DFT results

With ωB97M-V/SMD//B3LYP-D4, we obtain for the first transition state in the aqueous cleavage of the Si-O bond of Si(OSiH3)2(OH)-OH (a cluster model of SiO2) by HF2⁻ (3 further explicit waters, etchant at 1 mol/L, associative path; at this point: Si-F forms) a Wiberg bond index of the Si–O bond to the leaving group of 0.71, an IAO atomic charge at the Si centre of 1.90 e, an IAO atomic charge on the departing O atom of -0.88 e and a bond order (Wiberg) of the nascent Si–F bond of 0.20.
Calculations on aqueous-phase Si(NH₂)₂(OH)-OSiH₃ (before reaction begins at the bond denoted by the dash) with ωB97M-V/SMD//B3LYP-D4 yield a Wiberg bond index of the Si–O bond to the leaving group of 0.69, an IAO atomic charge at the Si centre of 1.85 e, an IAO atomic charge on the departing O atom of -1.02 e, a HOMO energy of -9.888 eV and an ε_LUMO (orbital may be diffuse) of 0.752 eV.
With ωB97M-V/SMD//B3LYP-D4, we obtain for the third transition state in the aqueous cleavage of the Si-O bond of SiF3-OSi(CH3)3 (a cluster model of a silylated oxide or low-k film) by acid hydrolysis with H3O⁺ (3 further explicit waters, etchant at 1 mol/L, associative path; at this point: H transfer) a Wiberg bond index of the Si–O bond to the leaving group of 0.61, an IAO atomic charge at the Si centre of 2.02 e and an IAO atomic charge on the departing O atom of -0.90 e.
With ωB97M-V/SMD//B3LYP-D4, we obtain for the first intermediate in the aqueous cleavage of the Si-O bond of Si(OSiH3)3-OH (a cluster model of SiO2) by HF with H3O⁺ (3 further explicit waters, etchant at 1 mol/L, its parts already together, associative path; at this point: adduct) a Wiberg bond index of the Si–O bond to the leaving group of 0.62, an IAO atomic charge at the Si centre of 1.91 e, an IAO atomic charge on the departing O atom of -0.81 e and a Wiberg bond index of the newly formed Si–F bond of 0.48.
Calculations on the second transition state in the aqueous cleavage of the Si-O bond of Si(OSiH3)F2-OSiH3 (a cluster model of SiO2) by acetic acid (3 further explicit waters, etchant at 1 mol/L, associative path; at this point: Si-O breaks and 2 H transfers) with ωB97M-V/SMD//B3LYP-D4 yield a Wiberg bond index of the Si–O bond to the leaving group of 0.21, an IAO atomic charge at the Si centre of 2.02 e and an IAO atomic charge on the departing O atom of -0.87 e.
With ωB97M-V/SMD//B3LYP-D4, we obtain for the fourth transition state in the aqueous cleavage of the Si-O bond of Si(OH)3-OSiH3 (a cluster model of SiO2) by H2F3⁻ (3 further explicit waters, etchant at 1 mol/L, associative path; at this point: Si-O breaks) a Wiberg bond index of the Si–O bond to the leaving group of 0.23, an IAO atomic charge at the Si centre of 1.95 e and an IAO atomic charge on the departing O atom of -0.88 e.
With ωB97M-V/SMD//B3LYP-D4, we obtain for the SiO₂ model cluster SiF₃-OSi(OH)₂F at the second transition state of its silicon–oxygen bond scission by HF in aqueous medium (3 further explicit waters, etchant at 1 mol/L, associative path; at this point: Si-O forms and H transfer) a Wiberg bond index of the Si–O bond to the leaving group of 0.57, an IAO atomic charge at the Si centre of 2.00 e, an IAO atomic charge on the departing O atom of -1.04 e and a bond order (Wiberg) of the nascent Si–O bond of 0.25.
With ωB97M-V/SMD//B3LYP-D4, we obtain for the second transition state in the aqueous cleavage of the Si-O bond of Si(CH3)(OH)2-OSiH3 (a cluster model of a low-k organosilicate) by acid hydrolysis with H3O⁺ (3 further explicit waters, etchant at 1 mol/L, associative path; at this point: Si-O breaks and H transfer) a Wiberg bond index of the Si–O bond to the leaving group of 0.27, an IAO atomic charge at the Si centre of 1.80 e and an IAO atomic charge on the departing O atom of -0.85 e.
Calculations on the second transition state in the aqueous cleavage of the Si-O bond of SiF3-OSi(CH3)3 (a cluster model of a silylated oxide or low-k film) by HF with H3O⁺ (3 further explicit waters, etchant at 1 mol/L, its parts already together, associative path; at this point: H transfer) with ωB97M-V/SMD//B3LYP-D4 yield a Wiberg bond index of the Si–O bond to the leaving group of 0.59, an IAO atomic charge at the Si centre of 2.07 e and an IAO atomic charge on the departing O atom of -0.87 e.
Calculations on the second transition state in the aqueous cleavage of the Si-O bond of Si(OH)2-O in the ring Si(OH)2O(SiH2O)3 (a cluster model of SiO2) by acid hydrolysis with H3O⁺ (3 further explicit waters, etchant at 1 mol/L, associative path; at this point: H transfer) with ωB97M-V/SMD//B3LYP-D4 yield a Wiberg bond index of the Si–O bond to the leaving group of 0.44, an IAO atomic charge at the Si centre of 1.88 e and an IAO atomic charge on the departing O atom of -0.89 e.
With ωB97M-V/SMD//B3LYP-D4, we obtain for the first intermediate in the aqueous cleavage of the Si-O bond of Si(OSiH3)2(NH2)-OSiH3 (a cluster model of silicon oxynitride) by HF (3 further explicit waters, etchant at 1 mol/L, associative path; at this point: adduct) a Wiberg bond index of the Si–O bond to the leaving group of 0.68, an IAO atomic charge at the Si centre of 1.89 e, an IAO atomic charge on the departing O atom of -1.00 e and a Wiberg bond index of the newly formed Si–F bond of 0.48.
Calculations on the second transition state in the aqueous cleavage of the Si-O bond of Si(NHSiH3)(OSiH3)(OH)-OSiH3 (a cluster model of silicon oxynitride) by F⁻ (3 further explicit waters, etchant at 1 mol/L, associative path; at this point: Si-O breaks) with ωB97M-V/SMD//B3LYP-D4 yield a Wiberg bond index of the Si–O bond to the leaving group of 0.17, an IAO atomic charge at the Si centre of 1.89 e and an IAO atomic charge on the departing O atom of -1.03 e.
With ωB97M-V/SMD//B3LYP-D4, we obtain for the third intermediate in the aqueous cleavage of the Si-O bond of Si(OPO(OH)2)(OSiH3)2-OSiH3 (a cluster model of SiO2) by water (3 further explicit waters, in pure water, associative path; at this point: adduct) a Wiberg bond index of the Si–O bond to the leaving group of 0.39, an IAO atomic charge at the Si centre of 1.87 e and an IAO atomic charge on the departing O atom of -0.85 e.
With ωB97M-V/SMD//B3LYP-D4, we obtain for the first transition state in the aqueous cleavage of the Si-O bond of Si(OSiH3)(OH)2-OSiH3 (a cluster model of SiO2) by NH2OH (by its O) (3 further explicit waters, etchant at 1 mol/L, associative path; at this point: Si-O forms) a Wiberg bond index of the Si–O bond to the leaving group of 0.68, an IAO atomic charge at the Si centre of 1.89 e, an IAO atomic charge on the departing O atom of -1.02 e and a bond order (Wiberg) of the nascent Si–O bond of 0.19.
With ωB97M-V/SMD//B3LYP-D4, we obtain for the first intermediate in the aqueous cleavage of the Si-O bond of SiF3-OSiH3 (a cluster model of SiO2) by OH⁻ with N(CH3)4⁺ (3 further explicit waters, etchant at 1 mol/L, its parts already together, associative path; at this point: adduct) a Wiberg bond index of the Si–O bond to the leaving group of 0.64, an IAO atomic charge at the Si centre of 1.98 e and an IAO atomic charge on the departing O atom of -1.01 e.
Calculations on transition state 2 of the Si(OH)₃-OSi(OH)₃ + H₂F₃⁻ reaction in aqueous solution (Si–O scission, cluster model of SiO₂) (3 further explicit waters, etchant at 1 mol/L, associative path; at this point: Si-O breaks and H transfer) with ωB97M-V/SMD//B3LYP-D4 yield a Wiberg bond index of the Si–O bond to the leaving group of 0.36, an IAO atomic charge at the Si centre of 1.93 e and an IAO atomic charge on the departing O atom of -0.92 e.
Calculations on the third transition state in the aqueous cleavage of the Si-O bond of SiF3-OH by H3PO4 (3 further explicit waters, etchant at 1 mol/L, associative path; at this point: H transfer) with ωB97M-V/SMD//B3LYP-D4 yield a Wiberg bond index of the Si–O bond to the leaving group of 0.51, an IAO atomic charge at the Si centre of 1.97 e and an IAO atomic charge on the departing O atom of -0.79 e.
With ωB97M-V/SMD//B3LYP-D4, we obtain for TS1 for Si-O cleavage of SiF₃-OSiH₃ (SiO₂ cluster model) by H₃PO₄ + H₃O⁺ in aqueous solution (3 further explicit waters, etchant at 1 mol/L, its parts already together, associative path; at this point: Si-O forms) a Wiberg bond index of the Si–O bond to the leaving group of 0.76, an IAO atomic charge at the Si centre of 2.06 e, an IAO atomic charge on the departing O atom of -1.02 e and a bond order (Wiberg) of the nascent Si–O bond of 0.23.
With ωB97M-V/SMD//B3LYP-D4, we obtain for the second transition state in the aqueous cleavage of the Si-O bond of Si(OSiH3)2(NH2)-OSiH3 (a cluster model of silicon oxynitride) by acid hydrolysis with H3O⁺ (3 further explicit waters, etchant at 1 mol/L, associative path; at this point: H transfer) a Wiberg bond index of the Si–O bond to the leaving group of 0.71, an IAO atomic charge at the Si centre of 1.87 e and an IAO atomic charge on the departing O atom of -1.01 e.
Calculations on the first transition state in the aqueous cleavage of the Si-O bond of SiF-O at a corner of the cage Si4O6, whose other corners bear H (a cluster model of SiO2) by water (3 further explicit waters, in pure water, associative path; at this point: Si-O forms) with ωB97M-V/SMD//B3LYP-D4 yield a Wiberg bond index of the Si–O bond to the leaving group of 0.70, an IAO atomic charge at the Si centre of 1.97 e, an IAO atomic charge on the departing O atom of -1.01 e and a bond order (Wiberg) of the nascent Si–O bond of 0.13.
With ωB97M-V/SMD//B3LYP-D4, we obtain for the first transition state in the aqueous cleavage of the Si-O bond of Si(OSiH3)F2-OSiH3 (a cluster model of SiO2) by acetic acid (3 further explicit waters, etchant at 1 mol/L, associative path; at this point: Si-O forms) a Wiberg bond index of the Si–O bond to the leaving group of 0.72, an IAO atomic charge at the Si centre of 2.00 e, an IAO atomic charge on the departing O atom of -1.01 e and a bond order (Wiberg) of the nascent Si–O bond of 0.22.
With ωB97M-V/SMD//B3LYP-D4, we obtain for the second transition state in the aqueous cleavage of the Si-O bond of Si(OPO(OH)2)(OSiH3)2-OSiH3 (a cluster model of SiO2) by acid hydrolysis with H3O⁺ (3 further explicit waters, etchant at 1 mol/L, associative path; at this point: H transfer) a Wiberg bond index of the Si–O bond to the leaving group of 0.46, an IAO atomic charge at the Si centre of 1.89 e and an IAO atomic charge on the departing O atom of -0.88 e.
With ωB97M-V/SMD//B3LYP-D4, we obtain for the eighth intermediate in the aqueous cleavage of the Si-O bond of Si(NH2)2(OH)-OSiH3 (a cluster model of silicon oxynitride) by water (helped by H3PO4) (3 further explicit waters, etchant at 1 mol/L, associative path; at this point: adduct) a Wiberg bond index of the Si–O bond to the leaving group of 0.38, an IAO atomic charge at the Si centre of 1.80 e and an IAO atomic charge on the departing O atom of -0.84 e.
With ωB97M-V/SMD//B3LYP-D4, we obtain for the first intermediate in the aqueous cleavage of the Si-O bond of Si(OSiH3)(OH)2-OSiH3 (a cluster model of SiO2) by water (helped by NH4⁺) (3 further explicit waters, etchant at 1 mol/L, associative path; at this point: adduct) a Wiberg bond index of the Si–O bond to the leaving group of 0.59, an IAO atomic charge at the Si centre of 1.88 e and an IAO atomic charge on the departing O atom of -1.01 e.